First-principles data

Cr8Co in C2/m / PET-OMat-S (machine-learned potential) / volume: 11.5 Å³ per atom
tetragonal Cs2TlVSe4 (100) in I-42m, 12.7 Å thick / optPBE-vdW / theoretical energy band gap: 1.34 eV
orthorhombic Sr2NiSi3 in Pmm2, neutral Si antisite on the Ni site (Si_Ni), 24-atom host supercell, chemical potentials taken from the elemental phases / PBEsol / formation energy: 0.40 eV
Mg5S3Se2 in Immm / r²SCAN / hole effective mass (harmonic mean over directions): 0.603 m0
rhombohedral Li4HgP2 in R-3m / HSE03 / theoretical largest E_g near the Fermi energy: 1.008 eV / theoretical energy of the lowest unoccupied state relative to the highest occupied state: 1.008 eV
tetragonal Rb2PdI6 (rubidium hexaiodopalladate) in I4/m, neutral I antisite on the Pd site, 36-atom supercell / HSE03 (remark: doubtful) / net μ_spin per cell: 1 μB
orthorhombic B2AsP in Pmc21 / HSE06 / alloy formation enthalpy from the P63mc parent compounds BP and BAs: 8.721 meV/atom
Hf3Zn3N in Fd-3m, Pb substituting for Hf, 1 in 12 / vdW-DF (remark: doubtful: it includes the strain energy of another functional's geometry) / substitution energy E_sub: 3.38 eV
trigonal Ga6NP5 in P3m1, neutral missing Ga atom (v_Ga) (site 2 of 6), 48-atom host supercell, chemical potentials taken from the elemental phases / SG4 (remark: doubtful) / formation energy: 3.75 eV
monoclinic Sc6Bi3SbTe2 in C2 / r²SCAN / Sb–neighbour distance averaged over the 6 closest atoms: 2.928 Å / Bi–neighbour distance averaged over the 6 closest atoms: 2.980 Å
cubic Zr3Zn3N in Fd-3m, Au-for-Zn substitution (Au_Zn) (12-fold site), substituted fraction x = 1/12 / vdW-DF / DOS within ~0.4 eV of E_F: 0.666 states/eV per atom
Cs2RbFeF6 in Fm-3m, (110) surface, 9.7 Å film / r²SCAN / highest spin magnetic moment among all atomic sites: 4.173 μB
Hf2ZrRhAu2Al3 in Amm2, (010) surface, 11.6 Å film / PBEsol / work function Φ: 3.81 eV
monoclinic MgZrSi2O7 in C2, neutral missing Si atom (v_Si), 33-atom simulation cell / PBE0 (remark: doubtful) / theoretical largest E_g near the Fermi energy: 3.270 eV
tetragonal Sc5Ag4In in P4/mmm / r²SCAN-L / DOS within ~0.4 eV of E_F: 0.952 states/eV per atom
Ba5Sr4Mg in P4/mmm, (101) surface, 12.9 Å film / r²SCAN / theoretical energy band gap: 0.00 eV
orthorhombic GeSi5 in Amm2, Sn-for-Ge substitution (Sn_Ge), substituted fraction x = 1/12 / LDA / theoretical largest E_g near the Fermi energy: 0.337 eV / theoretical energy of the lowest unoccupied state relative to the highest occupied state: 0.337 eV
monoclinic GaIn4AsPSb3 in Pm / r²SCAN / As–neighbour distance averaged over the 4 closest atoms: 2.686 Å / P–neighbour distance averaged over the 4 closest atoms: 2.617 Å
tetragonal Ta3Au in P4/mmm / PBEsol / DOS within ~0.4 eV of E_F: 0.877 states/eV per atom
tetragonal Y2SbTe (110) in P4/mmm, 9.2 Å thick / HSE06 (remark: doubtful) / DOS within ~0.2 eV of E_F: 0.316 states/eV per atom
Co2PtNi3 in Amm2 / HSE06 (remark: doubtful: it includes the strain energy of another functional's geometry) / E_f: -0.14 eV atom⁻¹
cubic MgTiIrRh in F-43m, Fe-for-Rh substitution (Fe_Rh), substituted fraction x = 1/8 / PBEsol (remark: doubtful) / DOS within ~0.4 eV of E_F: 0.293 states/eV per atom
triclinic Hf5Ti2C7 in P-1 / r²SCAN+D3(BJ) / DOS within ~0.4 eV of E_F: 0.135 states/eV per atom
MnHfF6 in Fm-3m, Ta substituting for Hf, 1 in 4 / PBEsol / theoretical largest E_g near the Fermi energy: 1.910 eV / theoretical energy of the lowest unoccupied state relative to the highest occupied state: 0.000 eV